DFT results

Calculations on the 13 O atoms (those within 4 Å of the defect) at an O vacancy holding one H (charge +1; as H on metal; the missing O was bonded to 2 In and 1 Ga; nearest metals In at 2.0 Å, In at 2.1 Å, Ga at 3.0 Å, In at 3.3 Å and Zn at 3.3 Å) in a-InGaZnO (In:Ga:Zn = 1:2:1) with r2SCAN (remark: not checked against measurements; a learned potential made the glass; without the cell's charged background, about 0.2 eV higher per unit of positive charge) yield a mean initial-state O 1s binding-energy shift (relative to the same atoms without the defect) of 0.08 eV.

With r2SCAN+rVV10, we obtain for one Sb atom on free-standing pristine monolayer 1T-ZrS2 (remark: not checked against measurements) a barrier to pass through the sheet from where it lands of 2.90 eV.

With binary-encounter-Bethe (BEB) theory on Hartree-Fock orbitals with an ωB97M-V threshold, we obtain for gaseous ZnFBr (name: bromofluorozinc) (remark: not checked against measurements) an electron-impact ionization rate coefficient (Maxwellian electrons, kT = 2 eV) of 1.5e-16 m³/s, an electron-impact ionization rate coefficient (Maxwellian electrons, kT = 3 eV) of 1.4e-15 m³/s, an electron-impact ionization rate coefficient (Maxwellian electrons, kT = 5 eV) of 9.4e-15 m³/s and an electron-impact ionization rate coefficient (Maxwellian electrons, kT = 10 eV) of 4.9e-14 m³/s.

With r2SCAN ΔSCF on r2SCAN+rVV10 geometries, we obtain for a Ti atom (bonded to 4 Cl, and to O of the surface) of intact adsorbed TiCl4 on hydroxyl-covered MgO(111) bearing 13.1 bridge-bonded OH per nm² (areal coverage of 1.09 per square nanometer) (remark: not checked against measurements; a bond of the surface opens; less sure for a transition metal in a compound) an initial-state part of the Ti 2p3/2 shift (relative to Ti bonded to 4 Cl in gaseous TiCl4) of -3.47 eV.

With RPBE//rev-vdW-DF2, we obtain for the reaction Ru(Me-amd)2(CO)2* + O* → Ru(Me-amd)(CO)2* + CH3NC(CH3)(O)NCH3* on Ru(10-15) (Me-amd: N,N'-dimethylacetamidinate) (remark: a much lower path may exist; only an estimate, as no saddle converged; further bonds break past the saddle) an activation barrier from the separately adsorbed reactants of 2.64 eV.

Calculations on the gas-phase dissociative electron attachment e⁻ + SiEt(NMe2) → SiEt⁻ + NMe2 with CCSD(T)//ωB97X-D3(BJ) (remark: not checked against measurements) yield a thermochemical threshold energy at 0 K of 3.16 eV.

With r2SCAN on HSE06 geometries, we obtain for an aluminum-on-zirconium substitution in m-zirconium(IV) oxide (charge +1, spin 1, about C1 symmetry, nucleus: O with 1 Al at 2.10 Å and 2 Zr at 2.28 to 2.41 Å, with the most spin) (remark: a lower, rearranged state exists) a quadrupole coupling eQVzz/h of ¹⁷O of -12.6 MHz and a net spin on the atom (in its Voronoi cell) of 0.850 electrons.

With CCSD(T)//ωB97X-D3(BJ), we obtain for the F-loss channel forming SnOF⁻ in DEA to gaseous SnOF2 (remark: not checked against measurements) a thermochemical threshold energy at 0 K of 0.67 eV.

Calculations on the reaction Hf(NMe2)4 → HfC8H24N4(H)* (in which the surface's O-H bond parts, with what it took from the surface in brackets; Hf(NMe2)4 = tetrakis(dimethylamido)hafnium) at a full inhibitor layer of ethanol (bound by EtOH + OH* → C2H5O* + H2O; 5.9 per nm²), less one molecule per cell, on a-HfO2 with an OH site density of 6.7 sites/nm² (supercell area of 1.19 nm²) with rev-vdW-DF2//r2SCAN+rVV10 (remark: not checked against measurements; one patch of a glass that a learned potential made) yield a transition-state energy (relative to the separated reactants) of 0.02 eV, an activation barrier (from the adsorbed state) of 0.71 eV and a shift of the transition-state energy by the inhibitor (inhibited less uninhibited surface, each at its best site) of 1.89 eV.

With ωB97M-V/SMD//B3LYP-D4, we obtain for the first transition state in the aqueous cleavage of the Ge-O bond of GeH2(GeH3)-OH (a cluster model of germanium) by HCl (3 further explicit waters, etchant at 1 mol/L, its parts already together, associative path; at this point: Ge-Cl forms and 2 H transfers) a Ge-O Wiberg bond order (bond to the leaving group) of 0.62, an intrinsic atomic orbital charge on the central Ge of 0.64 e, an intrinsic atomic orbital charge on the leaving O of -0.84 e and a Ge-Cl Wiberg bond order (forming bond) of 0.13.

With CCSD(T)//PBE0-D3(BJ), we obtain for the gas-phase reaction Al(OEt)3 + H2O → Al(OH)(OEt)2 + EtOH (remark: not checked against measurements; the saddle lies below the separated products; the reactants first form a complex; the barrier from the reactants' complex may be much higher) an activation enthalpy at 298 K (one step, from separated reactants) of -61.9 kJ/mol.

Calculations on I⁻ production by DEA to gas-phase InClI2 with InClI as the neutral fragment with CCSD(T)//ωB97X-D3(BJ) (remark: not checked against measurements) yield a thermochemical threshold energy at 0 K of -0.38 eV.

Calculations on fluorite CoSi2 Σ11 (113)[1-10] STGB containing Cu substituted for Si (solute coverage 1.07 atoms/nm²) with r2SCAN yield a shortest Cu-Si distance of 2.25 Å, a shortest Cu-Co distance of 2.34 Å and an expansion normal to the boundary, relative to the clean one of -0.01 Å.

With r2SCAN-D4/SMD//B3LYP-D4, we obtain for the aqueous cleavage of the Ta-O bond of TaO(OH)2-OTaO(OH)2 (a cluster model of Ta2O5) by HCl (3 further explicit waters, etchant at 1 mol/L, its parts already together, a path on which the metal first binds the new group) (remark: this method missed its lab check; the change with temperature is unreliable; rough, as its top isn't a saddle; the metal has fewer neighbors than in many solids, so may react far more easily than its film; the metal may hold too few waters; ωB97M-V's barriers on metals are below measured ones; forms with a further bridge, which can be much lower, were left out) a log10 of the Eyring rate per bond in s⁻¹ (80 °C, 1 mol/L of preassociated etchant) of 7.2.

With HSE06 ΔSCF on r2SCAN geometries, we obtain for an O atom (neighbours Ga at 1.82 Å (which has 5 O), Zn at 1.94 Å (4 O), In at 2.09 Å (5 O); 2.69 Å from the defect) at an O vacancy holding one H (charge -1; as H on metal; the missing O was bonded to 2 In and 2 Zn; nearest metals Zn at 1.6 Å, Zn at 2.2 Å, In at 2.3 Å, In at 2.6 Å and Zn at 3.1 Å) in amorphous InGaZnO4 (a-InGaZnO4) (remark: not checked against measurements; a learned potential made the glass; it may ionize in a larger cell; metals trap two of the electrons, and in HSE06 such forms are almost never as stable as charge +1; includes a lasting rearrangement of the glass; without the cell's charged background, about 0.2 eV higher per unit of positive charge) a core-level O 1s binding-energy shift (relative to its element's mean in the defect-free film) of -0.57 eV.

Calculations on a defect pair of a nitrogen-on-oxygen substitution and a nitrogen-on-oxygen substitution in β-gallium sesquioxide (charge -1, spin 1/2, on the O site with 3 Ga at a mean 1.87 Å and the O site with 3 Ga at a mean 1.87 Å, about C2h symmetry, nucleus: O with 4 Ga at 1.88 to 2.15 Å, 2.88 Å from the atom with the most spin, mean of 4 alike) with PBEsol on HSE06 geometries (remark: this charge is never the stable one; the sign means little, as η is near 1) yield a quadrupole coupling eQVzz/h of ¹⁷O of -2.09 MHz.

With rev-vdW-DF2, we obtain for Ta(cyclo[CCHCHCHCH])(CO)4 adsorbed on Si-terminated TaSi2(10-12) (remark: the surface itself rearranges) a net Bader charge on the adsorbate of -3.43 e, a work function change on adsorption (one adsorbate per 2.04 nm²) of -0.56 eV and a highest harmonic wavenumber of the adsorbate of 3148 cm-1.

Calculations on a defect pair of a gallium-on-silicon substitution and a carbon-on-oxygen substitution in α-quartz silicon(IV) oxide in P3_221, no. 154 (charge -1, spin 1, about C1 symmetry, nucleus: Ga with 3 O at 1.81 to 1.82 Å and 1 C at 1.89 Å, part of the defect, 1.89 Å from the atom with the most spin) with PBEsol on HSE06 geometries yield a quadrupole coupling eQVzz/h of ⁶⁹Ga of -26.9 MHz and a net spin on the atom (in its Voronoi cell) of 0.032 electrons.

With rev-vdW-DF2, we obtain for the reaction chd* → cyclo[CH2CHCHCHCHCH]* + H* on Al-terminated γ-TiAl(110) (chd: 1,3-cyclohexadiene) a C-H distance in the transition state (breaking bond) of 1.61 Å, a magnitude of the transition state's imaginary frequency (rigid slab) of 1130 cm-1, a net Bader charge on the adsorbate in the transition state of -1.03 e and a zero-point correction to the forward barrier of -0.21 eV.

Calculations on the aqueous equilibrium [VO2(H2O)4]⁺ + H2O2 ⇌ [VO(O2)(H2O)4]⁺ + H2O (ligand, in any protonation state: peroxide) with ωB97M-V/SMD//B3LYP-D4 with no outer waters (remark: not checked against measurements, and ωB97M-V/SMD's mean absolute error on binding constants is 8.1 log units) yield a log10 of the equilibrium constant at 25 °C of 6.5 and a standard Gibbs energy of reaction at 25 °C of -37.1 kJ/mol.

Calculations on the gas-phase dissociative ionization e⁻ + MeOH → CH3 + OH⁺ + 2 e⁻ (parent molecule: methanol) with ωB97M-V//ωB97X-D3(BJ) yield a thermochemical threshold energy at 0 K of 16.87 eV.

With r2SCAN, we obtain for a C dangling bond (backed by three Si) with added H near the interface of SiO2 on 4H-SiC(11-20) (0.9 Å into the 4H-SiC from interface 2) (remark: one site in one model; a lower structure may be missing; the same calculation in HSE06 missed its lab check) a binding energy (positive if bound) relative to a free H atom (charge 0 before and after) of 4.26 eV, a binding energy (positive if bound) relative to a free H atom (Fermi level at the VBM of 4H-SiC) of 4.26 eV, a binding energy (positive if bound) relative to a free H atom (Fermi level at mid-gap of 4H-SiC) of 4.26 eV and a binding energy (positive if bound) relative to a free H atom (Fermi level at the CBM of 4H-SiC) of 3.22 eV.

With transition-state theory on r2SCAN+rVV10 (no better than guessing on published processes), we obtain for the initial uptake of MoO2Cl2 with no inhibitor on bare Mo(110) versus amorphous Ta2O5 with 4.7 OH per nm² (precursor at 10 Pa) (remark: this method missed its lab check on sticking probabilities; first steps on ideal surfaces, not a film's selectivity; one patch of a glass that a learned potential made; the slab has a lower form; this approach missed its lab check on selectivity; uptake on Mo(110) may be too high; uptake on Ta2O5 may be too high) a log10 of the uptake rate on Mo(110) over that on Ta2O5 (250 °C) of 0.0, a log10 of the uptake rate on Mo(110) over that on Ta2O5 (400 °C) of 0.0 and a log10 of the uptake rate on Mo(110) over that on Ta2O5 (550 °C) of 0.0.

Calculations on a defect pair of a lattice vacancy and a lattice vacancy in carbon in Fd-3m, no. 227 (charge 0, spin 1, about C2 symmetry, nucleus: C with 4 C at 1.53 to 1.55 Å, 2.43 Å from the atom with the most spin, mean of 6 alike) with r2SCAN on HSE06 geometries (remark: the ground state is unsure; may be spin-contaminated) yield a net spin on the atom (in its Voronoi cell) of 0.033 electrons.

With r2SCAN-D4//ωB97X-D3(BJ), we obtain for the gas-phase dissociation Ru(EtCp)Me(CO)2 → Ru(EtCp)Me(CO) + CO (remark: not checked against measurements) a bond dissociation energy at 0 K of 2.34 eV.

With r2SCAN, we obtain for substitutional Sn on the Nb site at the maximum of the generalized stacking fault energy (GSFE) curve for 1/2[1-11] slip on the (110) plane in columbium in Im-3m, no. 229 (remark: not checked against measurements) a segregation energy (on the site nearest the fault plane, negative if bound) of 0.054 eV and a change in the fault energy per 1% of sites (estimated for a dilute random solution) of 13.9 mJ/m².

With HSE06, we obtain for N_O in amorphous In-Zn oxide (In:Zn = 1:5) (O site, d(O–Zn) = 1.93, 1.99, 2.04, 2.07 Å in the pristine structure) (remark: a learned potential made the glass; not checked against measurements, and a related check on crystals missed; a single hole may be bound too weakly; one site in one model) an effective correlation energy U of -0.43 eV.

Calculations on the aqueous cleavage of the Si-N bond of Si(NH2)2F-NHSiH3 (a cluster model of silicon nitride) by water (6 further explicit waters, in pure water, an alternative to the lowest path found, associative path) with PBE0-D3(BJ)/SMD//B3LYP-D4 (remark: this method missed its lab check; ωB97M-V's Si-N barriers are far below those from measured etch rates) yield a Gibbs energy barrier at 25 °C (largest rise from the reactants or any minimum reached first) of 52.5 kJ/mol.

Calculations on a free-standing 1.07 nm thick (001) film of TiSi2 in Fddd (with a the shortest axis and c the longest, 5 atomic layers, with 5.1 N atoms/nm² adsorbed in an ordered layer on the top face, 300 K, current along [100]) with PBEsol on rescaled r2SCAN geometries (remark: not checked against measurements; for the clean film: functionals differ widely on its moments) yield a ratio to the clean film's ballistic conductance (along the same crystal direction) of 0.862.

Calculations on a substitutional copper dopant in diamond cubic elemental silicon (charge +1, spin 1, about C3v symmetry, nucleus: Si with 4 Si at 2.35 to 2.36 Å, 3.85 Å from the atom with the most spin, mean of 6 alike) with PBEsol on HSE06 geometries (remark: the ground state is unsure) yield a net spin on the atom (in its Voronoi cell) of 0.036 electrons.

Calculations on the 180° domain wall on (010) in polar orthorhombic (Pca21) Hf0.5Zr0.5O2 (with the tetragonal pattern kept and the polar layers shifted by half a cell, cations ordered in planes that alternate along c, at +1% biaxial strain across the polar axis) with r2SCAN+rVV10 (remark: not checked against measurements) yield a theoretical band gap (of a single domain, on the supercell's k-mesh) of 4.50 eV, a theoretical band gap (with the walls, on the supercell's k-mesh) of 4.46 eV, a valence band edge relative to a single domain's of 0.04 eV and a conduction band edge relative to a single domain's of 0.00 eV.

Calculations on Ti-substituted NbSi2(10-12) (Si-terminated, one Si → Ti, site depth 0.4 Å) with rev-vdW-DF2 (remark: this method missed its lab check on pure metals) yield a substitution energy (Ti taken from solid Ti, Si returned to solid Si) of 1.00 eV and a segregation energy (from the like site 4.1 Å deep, negative if this site is favored) of 0.03 eV.